Formula & Space group & Case & Functional & Result \\
\hline
Ti₂C & - & (100) thin film, roughly 10 angstroms thick & rMS-RPBEl & D(E) averaged from about 0.2 eV below to about 0.2 eV above E_F 0.870 states/eV per atom \\
BaCu3O4 & Cmmm & Al substituting for Cu (site 2 of 2), 1 in 12 & DFT-r2SCAN & D(E) averaged from about 0.4 eV below to about 0.4 eV above E_F 0.157 states/eV per atom; electron spin polarization in an energy window around E_F 5.25 %; largest single-site spin moment (m_max) 0.520 μB \\